Compound, System, Method, Remark, Infrared band strength per cell for out-of-plane polarisation [km/mol]
α-cristobalite SiO2(101) slab bearing 4.9 single silanols (≡Si-OH) per square nanometer of surface, "band of the antisymmetric deformation of CH3 bonded to C (2 modes per cell) at the reacting site after the step O-H* + Hf(MeCp)2Me(OMe) → O-Hf(MeCp)Me(OMe)* + MeCpH, simulation cell of 1.6 nm²", r2SCAN+rVV10, not checked against measurements; the product may have lower forms, 7.3